At the DFT (PBEsol) level, TiO₂ in the rutile structure with Ti partially replaced by In and Sb (1 and 1, respectively, in 16 formula units) (lowest-energy config. found, stress = 0, SG Cm, ideal rutile axes, a ≤ b) (remark: the same calculation in PBEsol on the r2SCAN+rVV10 structure missed its lab check; the rutile cell can't hold a distortion that may lower it) shows an optical dielectric constant along the a axis of 6.72, a bb component of the electronic dielectric tensor of 6.72 and an electronic (ion-clamped) permittivity along c of 7.86.
According to r2SCAN+rVV10, a short-circuited metal-insulator-metal stack (metal: Cu(111), insulator: wurtzite Ga₀.₆₇Sc₀.₃₃N(0001)) (8 cation layers, ordered zigzag chains of the minority cation, mismatch taken up by straining the fcc Cu, abrupt interfaces, no domain walls) (remark: not checked against measurements) has an out-of-plane polarisation at the film centre normalised to the bulk value of 100 %.
According to rev-vdW-DF2, Ti(CH3)Cp2 adsorbed on Si/Ti-terminated C54-TiSi2(131) (axes a < b < c) (remark: this method missed its lab check; an adsorbate's ring lies on the surface, and has nearly left its metal) has a reaction energy of formation from solid titanium, gaseous CH₄ and gaseous H₂ of 8.22 eV.
At the RPBE on r2SCAN geometries level, the recoil ejection of SO2 from the surface of monolayer of MoS2, then modified (added O: 5.7 per nm²) (kick along the outward normal to the group SO2 as a whole, which has 2 S-O and 1 S-Mo bonds to the surface and whose S lies 1.18 Å below the highest atom, 1.40 nm² cell at 0 K) (remark: not checked against measurements) shows an energy required to fully detach neutral SO₂ without re-optimisation of either fragment of 4.23 eV.